Simulation summary

Formula & Symmetry & System & Functional & Remark & ΔE$_f$ [eV] \\
\hline
Bi$_2$Sb$_2$Se$_3$Te$_3$ & C2/m, No. 12 & neutral point defect Te$_{\mathrm{Bi}}$, 30-atom cell, from the pure elements & MACE-MPA-0+D3(BJ) (machine-learned potential) & - & 1.30 \\
ZrBr$_2$I$_2$ & P$\bar{1}$, No. 2 & neutral point defect Cu$_{\mathrm{i}}$, 30-atom cell, from the pure elements & PET-OMat-S (machine-learned potential) & doubtful: it includes the strain energy of another functional's geometry & 1.02 \\
AgAuZrMg & F$\bar{4}$3m, No. 216 & neutral point defect Zr$_{\mathrm{Mg}}$, 32-atom cell, from the pure elements & DFT (PBEsol) & - & 1.07 \\
La2Cu3Ga4Ge & P-4m2 & neutral Ge-on-Cu antisite (4-fold site), 40-atom cell, from the pure elements & rMS-RPBEl & doubtful: it includes the strain energy of another functional's geometry & -0.18 \\
Zr$_2$PbBaO$_6$ & Cm, No. 8 & neutral point defect Vac$_{\mathrm{O}}$ (site 3 of 4), 30-atom cell, from the pure elements & MACE-MPA-0 (machine-learned potential) & - & 5.00 \\
NbWGe2Si2 & P4mm & neutral Nb vacancy, 24-atom cell, from the pure elements & HSE06 hybrid DFT & doubtful: it includes the strain energy of another functional's geometry & 4.60 \\
Zn$_7$Pt & Fm$\bar{3}$m, No. 225 & neutral point defect Zn$_{\mathrm{Pt}}$, 32-atom cell, Zn-rich & r²SCAN+rVV10 & - & 0.41 \\
Cu$_{11}$CaSi & P$\bar{1}$, No. 2 & neutral point defect Si$_{\mathrm{Cu}}$ (next to 8 Cu and 2 Si), 26-atom cell, from the pure elements & DFT (PBEsol) & - & -0.05 \\
PdNb$_8$ & I4/mmm, No. 139 & neutral point defect Vac$_{\mathrm{Nb}}$ (14-fold site), 27-atom cell, Pd-rich & vdW-DF-cx & doubtful: it includes the strain energy of another functional's geometry & 3.37 \\
TaSnTiS$_6$ & Cm, No. 8 & neutral point defect S$_{\mathrm{i}}$, 27-atom cell, from the pure elements & vdW-DF-cx & doubtful: it includes the strain energy of another functional's geometry & 1.37 \\
InGa6Sb7 & P1 & neutral Sb vacancy (site 1 of 7), 28-atom cell, from the pure elements & r2SCAN meta-GGA & - & 2.91 \\
Ga$_7$As$_5$Sb$_2$ & P1, No. 1 & neutral point defect Vac$_{\mathrm{Sb}}$ (site 2 of 2), 28-atom cell, from the pure elements & r2SCAN meta-GGA & - & 3.01 \\
CuIr$_4$La$_2$As$_3$ & P$\bar{4}$m2, No. 115 & neutral point defect Vac$_{\mathrm{As}}$ (4-fold site), 40-atom cell, from the pure elements & PET-MAD-S 1.6 (machine-learned potential) & - & 2.86 \\
Sn$_2$SiGe$_3$ & P1, No. 1 & neutral point defect Vac$_{\mathrm{Sn}}$ (next to 3 Ge and 1 Sn), 24-atom cell, from the pure elements & DFT (PBEsol) & - & 1.93 \\
Sc$_7$P$_3$ & P6$_3$mc, No. 186 & neutral point defect Vac$_{\mathrm{Sc}}$ (site 1 of 3), 40-atom cell, Sc-rich & r2SCAN meta-GGA & - & 2.69 \\
W3Mo & C2/m & neutral W vacancy (site 2 of 3), 32-atom cell, Mo-rich & HSE06 hybrid DFT & doubtful: it includes the strain energy of another functional's geometry & 4.07 \\
BaTi2Nb2O6 & P4/mmm & neutral O interstitial, 33-atom cell, from the pure elements & HSE06 hybrid DFT & doubtful: it includes the strain energy of another functional's geometry & -3.56 \\
AlAu$_4$P$_{10}$ & R3m, No. 160 & neutral point defect Vac$_{\mathrm{P}}$ (site 3 of 4), 30-atom cell, from the pure elements & DFT (PBEsol) & - & 1.35 \\
CuLaBaS$_2$Se & Cmcm, No. 63 & neutral point defect Cu$_{\mathrm{S}}$, 36-atom cell, from the pure elements & PET-MAD-S 1.6 (machine-learned potential) & - & 4.77 \\
Y8Ru & P-62m & neutral B interstitial, 27-atom cell, Y-rich & DFT (PBEsol) & - & 0.40 \\
CdBa$_2$Sb$_2$ & Cmc2$_1$, No. 36 & neutral point defect Vac$_{\mathrm{Ba}}$ (7-fold site), 30-atom cell, from the pure elements & r2SCAN meta-GGA & - & 4.39 \\
YNi3AlB & P6/mmm & neutral Al-on-Y antisite (next to 6 B, 12 Ni and 2 Y), 36-atom cell, from the pure elements & r2SCAN meta-GGA & - & 1.54 \\
PdTa$_3$ & Pm$\bar{3}$n, No. 223 & neutral point defect Pd$_{\mathrm{Ta}}$, 32-atom cell, Pd-rich & OFR2 & doubtful: it includes the strain energy of another functional's geometry & -0.20 \\
Sc$_2$Sr$_2$O$_5$ & C2/m, No. 12 & neutral point defect O$_{\mathrm{i}}$, 36-atom cell, from the pure elements & DFT (PBEsol) & - & -0.35 \\
LaCaSe$_2$ & I4$_1$/amd, No. 141 & neutral point defect Vac$_{\mathrm{Ca}}$, 32-atom cell, from the pure elements & PET-MAD-S 1.6 (machine-learned potential) & - & 1.56 \\
Ta4WRu3 & I4/mmm & neutral Ru vacancy (14-fold site), 32-atom cell, from the pure elements & r²SCAN-L & doubtful: it includes the strain energy of another functional's geometry & 1.77 \\
Ni$_5$Ir$_3$ & Cmmm, No. 65 & neutral point defect Vac$_{\mathrm{Ir}}$ (next to 2 Ir and 10 Ni), 32-atom cell, Ni-rich & vdW-DF-C09 & doubtful: it includes the strain energy of another functional's geometry & 2.03 \\
Mn$_2$K$_3$O$_8$ & R$\bar{3}$m, No. 166 & neutral point defect Vac$_{\mathrm{K}}$ (6-fold site), 26-atom cell, from the pure elements & BEEF-vdW & doubtful: it includes the strain energy of another functional's geometry & 3.77 \\
ordered YTe$_{0.5}$Se$_{0.5}$ & P4mm, No. 99 & neutral point defect Vac$_{\mathrm{Y}}$ (next to 4 Se and 2 Te), 32-atom cell, from the pure elements & r²SCAN+SOC & doubtful: it includes the strain energy of another functional's geometry & 1.13 \\
Co$_6$FeMn$_5$ & Cmmm, No. 65 & neutral point defect Vac$_{\mathrm{Mn}}$ (site 1 of 3), 36-atom cell, from the pure elements & r²SCAN+rVV10 & doubtful: it includes the strain energy of another functional's geometry & 3.13 \\
Ga$_3$Co$_2$Ti$_3$ & P31m, No. 157 & neutral point defect Vac$_{\mathrm{Ga}}$, 24-atom cell, from the pure elements & vdW-DF2 & doubtful: it includes the strain energy of another functional's geometry & 1.30 \\
NiCo$_5$Se$_8$ & I$\bar{4}$m2, No. 119 & neutral point defect Vac$_{\mathrm{Se}}$ (next to 4 Co), 28-atom cell, from the pure elements & r²SCAN+rVV10 & doubtful: it includes the strain energy of another functional's geometry & 2.28 \\